First-principles data

compound, symmetry, functional, calculated direct band gap [eV]
Hf2SnO2S4, P-3m1, HSE06, 2.74